First-principles data

crystal  space group  theory  Hg 5d projected DOS at the Fermi level (states/eV per Hg atom)  In 5s projected DOS at the Fermi level (states/eV per In atom)  In 5p projected DOS at the Fermi level (states/eV per In atom)
Li2Hg2In  P4/mbm, No. 127  r²SCAN  0.012  0.10  0.51